At the PBEsol ΔSCF on r²SCAN+rVV10 geometries level, a C atom (in C4H12NOSi; bonded to 3 H and O) of the adsorbed product of the step O-SiMe2(NMe2)* + N2O → O-SiMe(NMe2)(OMe)* + N2 (earlier: SiMe2(NMe2)2 binds at O-H and loses NMe2 as HNMe2) on silanol-terminated SiO2 (α-cristobalite, (101) face) with 4.9 single ≡Si–OH sites per nm² (coverage 0.61 × 10¹⁴ cm⁻²) (remark: not checked against measurements; the product may have lower forms) shows a core-level C 1s binding-energy shift (relative to C bonded to 3 H and Si in gaseous SiMe2(NMe2)2) of 2.63 eV.